Computed values

Task: estimate the r2SCAN+U+rVV10 result for the (010) surface of VO2(B) in C2/m.
Answer: surface energy 0.99 J/m²